Computed values

We ran r²SCAN with semicore states on a low-density amorphous structure of InGaZnO4 at 4.75 grams per cubic centimetre (in the absence of defects) (remark: such values missed their lab check; a learned potential made the glass) and found that its average absolute oxygen-17 quadrupole coupling constant C_Q (mean of 8 quenched samples) is 4.28 MHz, its mean absolute ¹⁷O quadrupolar coupling constant C_Q (minimum of 8 quenched samples) is 3.96 MHz, its highest per-sample mean magnitude of the ¹⁷O nuclear quadrupole coupling constant C_Q across 8 quenched samples is 4.45 MHz, its scatter (1σ) of the mean size of the quadrupole coupling C_Q of ¹⁷O (over 8 quenched samples) is 0.15 MHz, its mean size of the quadrupole coupling C_Q of ⁶⁷Zn (mean over 8 quenched samples) is 28.7 MHz and its mean size of the quadrupole coupling C_Q of ⁶⁷Zn (lowest of 8 quenched samples) is 24.9 MHz.

When the 108 O atoms in amorphous In-Ga oxide (In:Ga = 3:1) (defect-free, quenched sample 2) is calculated with LAK on r²SCAN geometries (remark: such values missed their lab check; a learned potential made the glass), the overall mean magnitude of the ¹⁷O NMR quadrupolar coupling C_Q is 3.43 MHz, the average magnitude of C_Q(¹⁷O) for the 53 O atoms bonded to 3 metals is 4.41 MHz and the average magnitude of C_Q(¹⁷O) for the 55 O atoms bonded to 4 metals is 2.48 MHz.

We ran LAK on r²SCAN geometries on amorphous In-Ga-Zn oxide (In:Ga:Zn = 2:2:1) (defect-free) (remark: such values missed their lab check; a learned potential made the glass) and found that its average absolute oxygen-17 quadrupole coupling constant C_Q (mean of 8 quenched samples) is 3.71 MHz, its mean absolute ¹⁷O quadrupolar coupling constant C_Q (minimum of 8 quenched samples) is 3.47 MHz, its highest per-sample mean magnitude of the ¹⁷O nuclear quadrupole coupling constant C_Q across 8 quenched samples is 3.83 MHz, its scatter (1σ) of the mean size of the quadrupole coupling C_Q of ¹⁷O (over 8 quenched samples) is 0.14 MHz, its mean size of the quadrupole coupling C_Q of ⁶⁷Zn (mean over 8 quenched samples) is 20.6 MHz and its mean size of the quadrupole coupling C_Q of ⁶⁷Zn (lowest of 8 quenched samples) is 17.3 MHz.

When the 105 O atoms in amorphous In-Ga-Zn-O (In:Ga:Zn = 10:1:1) (defect-free quenched configuration #1) is calculated with r²SCAN with semicore states (remark: such values missed their lab check; a learned potential made the glass), the overall mean magnitude of the ¹⁷O NMR quadrupolar coupling C_Q is 3.03 MHz, the average magnitude of C_Q(¹⁷O) for the 38 O atoms bonded to 3 metals is 4.48 MHz and the average magnitude of C_Q(¹⁷O) for the 67 O atoms bonded to 4 metals is 2.20 MHz.

When the 98 O atoms in amorphous In-Ga-Zn-O (In:Ga:Zn = 3:1:1) (defect-free quenched configuration #3) is calculated with LAK on r²SCAN geometries (remark: such values missed their lab check; a learned potential made the glass), the overall mean magnitude of the ¹⁷O NMR quadrupolar coupling C_Q is 3.24 MHz, the average magnitude of C_Q(¹⁷O) for the 43 O atoms bonded to 3 metals is 4.20 MHz and the average magnitude of C_Q(¹⁷O) for the 53 O atoms bonded to 4 metals is 2.44 MHz.